DFT results

* gas-phase reaction iPr-dad → CH3CH(CH3)NCHCHN + CH3CHCH3, iPr-dad: 1,4-diisopropyl-1,4-diazabutadiene: a collision-limit estimate on ωB97M-V//PBE0-D3(BJ) with Lindemann falloff (remark: not checked against measurements) log10 of the upper-bound first-order rate constant (s⁻¹) at 300 °C under 100 Pa of N₂ -7.9
* gas-phase reaction F2 → 2 F: a collision-limit estimate on r²SCAN-D4//PBE0-D3(BJ) with Lindemann falloff (remark: not checked against measurements) log10 of the upper-bound first-order rate constant (s⁻¹) at 300 °C under 100 Pa of N₂ -6.8
* gas-phase reaction Ir(CH2CHCHCH2)Cp → IrCp + CH2CHCHCH2: a collision-limit estimate on CCSD(T)//PBE0-D3(BJ) with Lindemann falloff (remark: not checked against measurements; the products need a change of spin) log10 of the upper-bound first-order rate constant (s⁻¹) at 300 °C under 100 Pa of N₂ -21.5
* gas-phase reaction CH2F2 → CHF2 + H: a collision-limit estimate on r²SCAN-D4//PBE0-D3(BJ) with Lindemann falloff (remark: not checked against measurements) log10 of the upper-bound first-order rate constant (s⁻¹) at 300 °C under 100 Pa of N₂ -22.7
* the gas-phase reaction Ir(MeCp)(chd) → Ir(chd) + MeCp, chd: 1,3-cyclohexadiene: a collision-limit estimate on r²SCAN-D4//PBE0-D3(BJ) with Lindemann falloff (remark: not checked against measurements) log10 of the upper-bound first-order rate constant (s⁻¹) at 300 °C under 100 Pa of N₂ -23.3
* gas-phase reaction C2H4 → CH2CH + H: a collision-limit estimate on r²SCAN-D4//PBE0-D3(BJ) with Lindemann falloff (remark: not checked against measurements) log10 of the upper-bound first-order rate constant (s⁻¹) at 300 °C under 100 Pa of N₂ -24.9
* the gas-phase reaction CH3CH(CH3)NCHCHO → CH3CHNCHCHO + CH3: a collision-limit estimate on r²SCAN-D4//PBE0-D3(BJ) with Lindemann falloff (remark: not checked against measurements) log10 of the upper-bound first-order rate constant (s⁻¹) at 300 °C under 100 Pa of N₂ -3.3
* gas-phase reaction BF3 → BF2 + F: a collision-limit estimate on CCSD(T)//PBE0-D3(BJ) with Lindemann falloff (remark: not checked against measurements) log10 of the upper-bound first-order rate constant (s⁻¹) at 300 °C under 100 Pa of N₂ -50.8
* gas-phase reaction Si3H8 → SiH3SiHSiH3 + H: a collision-limit estimate on ωB97M-V//PBE0-D3(BJ) with Lindemann falloff (remark: not checked against measurements) log10 of the upper-bound first-order rate constant (s⁻¹) at 300 °C under 100 Pa of N₂ -16.0
* gas-phase reaction WOF4 → WOF3 + F: a collision-limit estimate on ωB97M(2)//PBE0-D3(BJ) with Lindemann falloff (remark: not checked against measurements) log10 of the upper-bound first-order rate constant (s⁻¹) at 300 °C under 100 Pa of N₂ -30.4
* gas-phase reaction SiCl3OC(CH3)(CHC(CH3)(O)) → SiCl3OC(CH3)(CHC(CH2)(O)) + H: a collision-limit estimate on ωB97M-V//PBE0-D3(BJ) with Lindemann falloff (remark: not checked against measurements) log10 of the upper-bound first-order rate constant (s⁻¹) at 300 °C under 100 Pa of N₂ -18.6
* gas-phase reaction Al(CH3CH(CH2)CH3)2Cp → Al(CH3CH(CH2)CH3)2 + Cp: a collision-limit estimate on r²SCAN-D4//PBE0-D3(BJ) with Lindemann falloff (remark: not checked against measurements) log10 of the upper-bound first-order rate constant (s⁻¹) at 300 °C under 100 Pa of N₂ -8.9
* gas-phase reaction Al(iPr-amd)I2 → AlI2 + iPr-amd, iPr-amd: N,N'-diisopropylacetamidinate: a collision-limit estimate on ωB97M-V//PBE0-D3(BJ) with Lindemann falloff (remark: not checked against measurements) log10 of the upper-bound first-order rate constant (s⁻¹) at 300 °C under 100 Pa of N₂ -26.4
* the gas-phase reaction Al(CH3CH(CH3)O)Cl2 → Al(CH3CHO)Cl2 + CH3: a collision-limit estimate on CCSD(T)//PBE0-D3(BJ) with Lindemann falloff (remark: not checked against measurements) log10 of the upper-bound first-order rate constant (s⁻¹) at 300 °C under 100 Pa of N₂ -13.9
* gas-phase reaction SiCl2I2 → SiCl2I + I: a collision-limit estimate on PBE0-D3(BJ) with Lindemann falloff (remark: not checked against measurements) log10 of the upper-bound first-order rate constant (s⁻¹) at 300 °C under 100 Pa of N₂ -10.2
* gas-phase reaction AlH(CH3)2 → Al(CH3)2 + H: a collision-limit estimate on PBE0-D3(BJ) with Lindemann falloff (remark: not checked against measurements) log10 of the upper-bound first-order rate constant (s⁻¹) at 300 °C under 100 Pa of N₂ -14.2
* gas-phase reaction Al(CH3CH(CH2)CH3)Br2 → Al(CH3CH(CH2)CH3)Br + Br: a collision-limit estimate on r²SCAN-D4//PBE0-D3(BJ) with Lindemann falloff (remark: not checked against measurements) log10 of the upper-bound first-order rate constant (s⁻¹) at 300 °C under 100 Pa of N₂ -21.2
* gas-phase reaction CH3NC(CH3)NCO → CH3NC(CH3)N + CO: a collision-limit estimate on ωB97M(2)//PBE0-D3(BJ) with Lindemann falloff (remark: not checked against measurements; a species has a lower, rearranged form; the products need a change of spin) log10 of the upper-bound first-order rate constant (s⁻¹) at 300 °C under 100 Pa of N₂ -9.4
* the gas-phase reaction Cu(dmap)2 → Cu(dmap) + dmap, dmap: 1-dimethylamino-2-propoxide: a collision-limit estimate on PBE0-D3(BJ) with Lindemann falloff (remark: not checked against measurements) log10 of the upper-bound first-order rate constant (s⁻¹) at 300 °C under 100 Pa of N₂ -10.2
* the gas-phase reaction MeCpH → cyclo[C(CH2)CH2CHCHCH] + H, MeCpH: 1-methylcyclopentadiene: a collision-limit estimate on PBE0-D3(BJ) with Lindemann falloff (remark: not checked against measurements) log10 of the upper-bound first-order rate constant (s⁻¹) at 300 °C under 100 Pa of N₂ -13.0
* gas-phase reaction Ni(acac)2 → Ni(CH3C(O)CHCO)(acac) + CH3, acac: acetylacetonate: a collision-limit estimate on CCSD(T)//PBE0-D3(BJ) with Lindemann falloff (remark: not checked against measurements; a ground state's spin is unsure) log10 of the upper-bound first-order rate constant (s⁻¹) at 300 °C under 100 Pa of N₂ -8.0
* the gas-phase reaction CH3CH(CH3)NCHCHNC(CH2)CH3 → CH3CHNCHCHNC(CH2)CH3 + CH3: a collision-limit estimate on CCSD(T)//PBE0-D3(BJ) with Lindemann falloff (remark: not checked against measurements) log10 of the upper-bound first-order rate constant (s⁻¹) at 300 °C under 100 Pa of N₂ -8.4
* the gas-phase reaction Ir(hfac)(CO)2 → Ir(CF3)(CO)2 + CF3C(O)CHCO, hfac: hexafluoroacetylacetonate: transition-state theory on ωB97M(2)//PBE0-D3(BJ) with Lindemann falloff (remark: the same calculation in ωB97M-V missed its lab check on main-group rates; the saddle lies below the separated products; a bond opens before this saddle, over an unknown barrier) log10 of the upper-bound first-order rate constant (s⁻¹) at 300 °C under 100 Pa of N₂ -9.7
* the gas-phase reaction Al(Me-amd)(C2H5)2 → Al(Me-amd)(C2H5)(CH2) + CH3, Me-amd: N,N'-dimethylacetamidinate: a collision-limit estimate on PBE0-D3(BJ) with Lindemann falloff (remark: not checked against measurements) log10 of the upper-bound first-order rate constant (s⁻¹) at 300 °C under 100 Pa of N₂ -11.8